Ag2ZnSiSSe3 in Cm, on the lattice of Ag2CdSiSSe3; HSE06; calculated E$_{g}$ (direct) 1.358 eV
Sb$_{6}$S$_{4}$Se$_{2}$Te$_{3}$ in Cm; HSE06+D3(BJ); calculated E$_{g}$ (direct) 0.558 eV
tetragonal Br₆K₂Ti in I4/m, no. 87; HSEsol; calculated E$_{g}$ (direct) 2.757 eV; median of the optical transition energies 7.124 eV
In2ZrCl6 in P-3m1, on the lattice of In2TiCl6; DD-RSH-CAM; calculated E$_{g}$ (direct) 4.276 eV
PtZrHfS$_{3}$Se$_{3}$ in Cm; PBE0; calculated E$_{g}$ (direct) 2.076 eV; median of the optical transition energies 4.771 eV
Mg$_{2}$PbCl$_{6}$ in P$\bar{3}$1m, shear strain of +3.38% between the [1$\bar{1}$00] and [11$\bar{2}$0] directions; HSE06; calculated E$_{g}$ (direct) 5.261 eV; median of the optical transition energies 10.64 eV; strain energy 1.680 meV atom⁻¹; shear stress 0.569 GPa
HgGaCl4 in P-1, +2.4% uniaxial strain along [100], other dimensions held; DD-PBE0; calculated E$_{g}$ (direct) 5.287 eV
C3H12GaN in R3m, at 2 GPa; r2SCAN+D4; calculated E$_{g}$ (direct) 6.172 eV
Sc2H2FBr3 in P3m1, +6.75% shear strain between [11-20] and [0001]; M06-SX; calculated E$_{g}$ (direct) 4.553 eV
Cs2RbBiF6 in Fm-3m; CAM-B3LYP; calculated E$_{g}$ (direct) 9.240 eV
BaGe$_{3}$O$_{4}$ in P$\bar{6}$2c, under biaxial strain of +1.6% in the (10$\bar{1}$0) plane; r²SCAN; calculated E$_{g}$ (direct) 2.603 eV
Hg$_{2}$CdMgSe$_{4}$ in P$\bar{1}$, under biaxial strain of +1.2% in the (010) plane; LC-ωPBE; calculated E$_{g}$ (direct) 6.652 eV
Kr in Im$\bar{3}$m; HSE06+D3; calculated E$_{g}$ (direct) 8.634 eV; vs experiment: Kr (solid, Fm-3m): band gap 11.7 eV (from Wannier series limit, n=2 and 3 lines, optical exciton series)
ZrAl$_{2}$SrO$_{6}$ in R32, cell parameters taken from BaAl$_{2}$ZrO$_{6}$; PBE0@PBE; calculated E$_{g}$ (direct) 6.048 eV
Sn$_{2}$ZrS$_{2}$Se$_{4}$ in Cm, at 2 GPa; HSE06+D3; calculated E$_{g}$ (direct) 1.429 eV
Pb$_{6}$SSe$_{4}$Te in P3m1, under biaxial strain of -2.4% in the (0001) plane; HSE06; calculated E$_{g}$ (direct) 0.755 eV; strain energy 7.960 meV atom⁻¹; half-trace of the in-plane stress tensor (compression negative) -1.924 GPa
Ag$_{3}$P$_{11}$ in Cm, at 1.5 GPa; LDA; calculated E$_{g}$ (direct) 1.117 eV
ordered CrS$_{1.5}$Se$_{0.5}$ in P3m1; HSE06+D3(BJ); calculated E$_{g}$ (direct) 0.835 eV
Mo$_{4}$SSe$_{3}$Te$_{4}$ in Cm; rev-vdW-DF2; calculated E$_{g}$ (direct) 0.972 eV
Al2TiO5 in Pnnm, at 5 GPa; PBEsol; calculated E$_{g}$ (direct) 3.743 eV
MoSSe, nanosheet; HSE06@PBE; calculated E$_{g}$ (direct) 2.028 eV
C$_{4}$H$_{8}$Cl$_{2}$N$_{8}$Zn in P2$_{1}$/c, at 6 GPa; HSE06+D3(BJ); calculated E$_{g}$ (direct) 5.690 eV; harmonic average of the effective mass of holes over crystal directions 5.778 mₑ
PdBaO$_{3}$ in P6$_{3}$/mmc; PBE0+SOC; calculated E$_{g}$ (direct) 4.185 eV
Pb$_{5}$GeSe$_{3}$S$_{3}$ in P4/mmm, cell parameters taken from Pb$_{5}$SnSe$_{3}$S$_{3}$; HSE06; calculated E$_{g}$ (direct) 0.790 eV
CsSbTe$_{2}$ in R3m; PBE0; calculated E$_{g}$ (direct) 2.313 eV
KInF3 in R3; WC; calculated E$_{g}$ (direct) 3.033 eV
C10H18Br2N4S2Sn in P-1, +1.2% uniaxial strain along [010]; rVV10 (remark: doubtful: the cells may differ in a second way, such as a distortion that only some of them made, so their differences needn't come from the stated change); calculated E$_{g}$ (direct) 3.188 eV
Zn$_{4}$CdMgSe$_{6}$ in P3m1, -1.5% strain applied along the [1$\bar{1}$00] axis; LDA; calculated E$_{g}$ (direct) 0.659 eV
C$_{10}$H$_{10}$At$_{2}$N$_{2}$Pd in C2/m; revM06; calculated E$_{g}$ (direct) 3.961 eV
C$_{6}$H$_{14}$F$_{2}$N$_{2}$O$_{10}$Sn$_{2}$ in P$\bar{1}$, at 1 GPa; r2SCAN+rVV10; calculated E$_{g}$ (direct) 3.044 eV
AgLaCaS$_{2}$Se in Cmcm; GW (G0W0 from r2SCAN); calculated E$_{g}$ (direct) 2.860 eV
Mg3CdZn2S6 in Cm; HSE06; calculated E$_{g}$ (direct) 3.614 eV